First-principles data

tetragonal PbTiO3 (P4mm) by r2SCAN -> a-axis length 3.842 Å, unit-cell parameter c 4.486 Å; vs lab value: a = 3.896 Å (perovskite cell, c/a 1.063)
olivine LiMgPO4 by r2SCAN (remark: of the electrons alone, at long wavelengths) -> optical refractive index 1.61, birefringence δ 0.0180